HfO2 (hafnium oxide) [Pca21], F atom occupying an O lattice site adjacent to a F atom occupying an O lattice site (F_O–F_O), charge -1, spin 1/2, on the O site with 3 Hf at a mean 2.10 Å and the O site with 4 Hf at a mean 2.18 Å, about C1 symmetry, nucleus: Hf with 5 O at 2.10 to 2.21 Å and 2 F at 2.12 to 2.20 Å, 3.44 Å from the atom with the most spin; PBEsol on HSE06 geometries (remark: hardly checked against measurements for such a metal; this charge is never the stable one; the electron may be partly the host's own; the orbital term is left out, and may be large; the isotropic part lacks core polarization); ¹⁷⁷Hf Fermi contact hyperfine interaction 32.4 MHz; ¹⁷⁷Hf dipolar HFC A_dip (A∥ = A_iso + 2A_dip) -3.71 MHz
HfZrO4 (HZO) [Pc], C atom occupying an O lattice site adjacent to an Y atom occupying a Zr lattice site (C_O–Y_Zr), polar orthorhombic phase, Hf and Zr in alternate (001) planes, charge +2, spin 1/2, on the O site with 2 Hf and 2 Zr at a mean 2.19 Å, about C1 symmetry, nucleus: Hf with 6 O at 2.02 to 2.30 Å and 1 C at 2.26 Å, 2.26 Å from the atom with the most spin; HSE06 hybrid DFT (remark: the isotropic part lacks core polarization); ¹⁷⁷Hf Fermi contact hyperfine interaction 44.0 MHz; ¹⁷⁷Hf dipolar HFC A_dip (A∥ = A_iso + 2A_dip) 10.9 MHz
hafnon (hafnium silicate), Ti atom occupying a Hf lattice site (Ti_Hf), charge -2, spin 1, about Cs symmetry, nucleus: Hf with 8 O at 2.06 to 2.36 Å, 3.51 Å from the atom with the most spin; HSE06 hybrid DFT (remark: hardly checked against measurements for such a metal; the isotropic part lacks core polarization); ¹⁷⁷Hf Fermi contact hyperfine interaction 4.75 MHz; ¹⁷⁷Hf dipolar HFC A_dip (A∥ = A_iso + 2A_dip) -0.12 MHz
AlN (aluminum nitride), Hf atom occupying an Al lattice site adjacent to a Ti atom occupying an Al lattice site (Hf_Al–Ti_Al), charge 0, spin 1, about C1 symmetry, nucleus: Hf with 4 N at 2.02 to 2.09 Å, part of the defect, 2.91 Å from the atom with the most spin; DD-PBE0 on HSE06 geometries (remark: hardly checked against measurements for such a metal; the isotropic part lacks core polarization); ¹⁷⁷Hf Fermi contact hyperfine interaction 22.1 MHz; ¹⁷⁷Hf dipolar HFC A_dip (A∥ = A_iso + 2A_dip) 11.1 MHz